r2SCAN+rVV10 predicts that a (001)-oriented surface of Li4Zn2InSbS8 [P222] (remark: about 0.8 eV less on a face of like energy) has a semilocal electron affinity of 4.69 eV and a semilocal ionisation energy of 6.67 eV.

r2SCAN meta-GGA predicts that a (010)-oriented surface of HfTa2Ir2CuInSn2 [Imm2] has a surface energy of 1.99 J/m2.

r2SCAN meta-GGA gives BiNb5O15 [P-1] a volume of 14.2 Å³/atom.

r2SCAN meta-GGA predicts that La8Bi7O28(AsO4) [P2] has a magnetic moment of 0.00 μB/atom.

r2SCAN+rVV10 predicts that a (120)-oriented surface of NaIn2SbN4 [Pmn2_1] has a surface energy of 1.52 J/m2.

r2SCAN meta-GGA gives neutral V_N in Ba3GaN3 [Cmcm] a change of the net moment by a vacancy of 0.00 μB.

r2SCAN meta-GGA gives Ba2ThZrO6 [P2_1/c] (remark: without LO-TO splitting) a highest zone-center phonon of 743 cm-1.

the study of adsorption in BEEF-vdW (on RPBE's structures) gives a (01-117)-oriented surface of Ag4ScSn3Te8 [R-3m] a spread of the adsorption energy of H over BEEF-vdW's ensemble of 0.09 eV, a spread of the adsorption energy of CO over BEEF-vdW's ensemble of 0.17 eV and a spread of the adsorption energy of H less that of CO over BEEF-vdW's ensemble of 0.20 eV.

r2SCAN+rVV10, Reuss's bound at 300 K gives GdSI [Pmmn] a Reuss bulk modulus at 300 K by r2SCAN of 11.7 GPa.

HSE06 hybrid DFT predicts that BaSrLaAlO5 [Fmmm] has a magnetic moment of 0.00 μB/atom.

DFT-LDA gives K2Ba5F12 [R-3m] (compare: mixture) a volume in LDA of 18.91 Å³ per atom and a formation energy in LDA of -3.843 eV per atom.

HSE06+D3 gives HgZnSbI [Pmma] a volume of 32.8 Å³/atom.

r2SCAN meta-GGA gives a (1-10)-oriented surface of La3Mg4Cd4Hf2Ta3O24 [P1] a surface energy of 1.37 J/m2.

r2SCAN meta-GGA predicts that LiSr2Mg2ScN4 [P21/c] has a formation energy of -1.02 eV/atom.

r2SCAN+rVV10 gives BaIn2Te2 [Pmm2] a volume of 39.3 Å³/atom.

r2SCAN meta-GGA predicts that a (101)-oriented surface of Mg4Ni3O8 [I4/mmm] has a surface energy of 2.44 J/m2.

r2SCAN+D4 gives Nb3Te2I6 [P3m1] a calculated band gap of 0.00 eV.

r2SCAN meta-GGA gives a (001)-oriented surface of Ba3Hf5O13 [Pmma] a surface energy of 1.03 J/m2.

the study of a defect (r2SCAN+rVV10, against HSE06's band edges, with one trapped carrier's self-interaction removed) predicts that Zr_Al in AlAsO4 (aluminium arsenate) [P2/c] has a defect's formation energy in mid-gap, under the growth that favours it of 1.48 eV.

HSE06 hybrid DFT gives BeGaPSe [R3m] a calculated least direct gap of 3.44 eV and a calculated band gap with spin-orbit coupling of 2.28 eV.

HSE06 hybrid DFT predicts that monoclinic scandium oxide fluoride [P2_1/c] has a calculated least direct gap of 6.53 eV.

G₀W₀@r2SCAN (with r2SCAN's spin-orbit coupling added) predicts that Ca2Cd2As2Se [R-3m] has a calculated least direct gap by G0W0 with spin-orbit coupling of 1.76 eV and a calculated excess of the least direct gap over the band gap by G0W0 with spin-orbit coupling of 0.00 eV.

DFT (PBEsol) predicts that LaPaO4 [I41/amd] has a shear modulus of 71 GPa and a Young's modulus of 190 GPa.

r2SCAN+D4 gives Ta5SeS2 [P4mm] a density of 12.03 g/cm³, an energy above competing phases of 87 meV/atom and a states at Fermi level of 0.46 per eV per atom.